[DFT (r2SCAN)] triclinic Sb₄Ta₂O₁₁ in #2, -1.5% biaxial strain parallel to (001): orientationally averaged effective hole mass (harmonic average) = 2.517 mₑ, energy difference ΔE with respect to the unstrained lattice = 4.069 meV atom⁻¹, mean in-plane stress (negative in compression) = -2.744 GPa
[DFT (PBEsol)] LaScO2Se in Cmcm: orientationally averaged effective hole mass (harmonic average) = 0.517 mₑ
[DFT (r2SCAN)] monoclinic Ag₂CdSiS₂Se₂ in #5, +0.8% biaxial strain parallel to (001): orientationally averaged effective hole mass (harmonic average) = 1.033 mₑ, median of the optical transition energies = 5.462 eV, energy difference ΔE with respect to the unstrained lattice = 0.518 meV atom⁻¹, mean in-plane stress (negative in compression) = 0.478 GPa
[DFT (r2SCAN)] LiTiIrSn in F-43m, on the lattice of LiHfIrSn: orientationally averaged effective hole mass (harmonic average) = 0.800 mₑ, VRH shear modulus G = 57.35 GPa, polycrystalline Young's modulus (Hill) = 146.7 GPa, second-order elastic constant C11 = 162.6 GPa, second-order elastic constant C12 = 84.18 GPa
[LAK] tetragonal YGe₂TaO₈ in #119, +4.5% [001] uniaxial strain (remark: doubtful): orientationally averaged effective hole mass (harmonic average) = 1.003 mₑ
[DFT (r2SCAN)] rhombohedral BeHgZn₂Se₄ (beryllium mercury zinc selenide) in #160, +2% [0001] uniaxial strain: orientationally averaged effective hole mass (harmonic average) = 0.300 mₑ, energy difference ΔE with respect to the unstrained lattice = 3.043 meV atom⁻¹, uniaxial tensile stress (negative in compression) = 2.148 GPa
[DFT (PBEsol)] rhombohedral Sn₂HgZnS₄ (tin mercury zinc sulfide) in #160: orientationally averaged effective hole mass (harmonic average) = 0.810 mₑ
[DFT (r2SCAN)] orthorhombic SrNiF₄ (strontium nickel fluoride) in #63 (remark: doubtful): orientationally averaged effective hole mass (harmonic average) = 2.795 mₑ
[DFT (r2SCAN)] La2AlLuO6 in Pm (remark: doubtful): orientationally averaged effective hole mass (harmonic average) = 2.131 mₑ
[DFT (LDA)] monoclinic C₃H₅ClN₂O in #14 (remark: doubtful): orientationally averaged effective hole mass (harmonic average) = 4.216 mₑ
[DFT (LDA)] orthorhombic B₆NP₅ in #25, +3% biaxial strain parallel to (001): orientationally averaged effective hole mass (harmonic average) = 0.312 mₑ
[r2SCAN+rVV10] triclinic CuFeBr₂I₂ in #1, -2% biaxial strain parallel to (010) (remark: doubtful): orientationally averaged effective hole mass (harmonic average) = 1.615 mₑ
[DFT (r2SCAN)] rhombohedral YGa₅AlN₇ (yttrium gallium aluminum nitride) in #160, constrained to the YSc₅AlN₇ lattice: orientationally averaged effective hole mass (harmonic average) = 1.718 mₑ
[TASK] rhombohedral MgZnSe₂ (magnesium zinc selenide) in #160: orientationally averaged effective hole mass (harmonic average) = 0.504 mₑ
[DFT (PBEsol)] Ba2TiSnO6 in P4/mmm (remark: doubtful): orientationally averaged effective hole mass (harmonic average) = 1.097 mₑ
[rev-vdW-DF2] trigonal indium selenoiodide (InSeI) in #156: orientationally averaged effective hole mass (harmonic average) = 0.684 mₑ